Computed values

crystal; symmetry; system; method; DOS near E_F (about ±0.4 eV) [states/eV per atom]
Y₂IrPd₃Ga₄; P-4m2; -; hybrid DFT (HSE06); 0.449
WMoRu5Co; Amm2; neutral W-on-Co antisite, 32-atom cell; HSEsol; 0.617
VIrRh₂; P4/mmm; neutral C interstitial (Cᵢ), 32-atom cell; DFT-PBEsol; 0.708
NiCu₅; Amm2; neutral Cu monovacancy (V_Cu) (site 3 of 5), 36-atom cell; hybrid DFT (HSE06); 0.287
Zr₆NbRh₅; C2/m; Sc dopant on a Zr site (Sc_Zr) (next to 2 Nb and 6 Rh), 1 in 12; hybrid DFT (HSE06); 0.527
La4Ni3Pb4; R3; neutral Ni-on-Pb antisite (7-fold site), 33-atom cell; DFT-PBEsol; 0.764
In₃GaTe₃S; P1; -; DFT (LDA); 0.400
Cr₅WOs₂S₈; P1; -; TASK; 0.435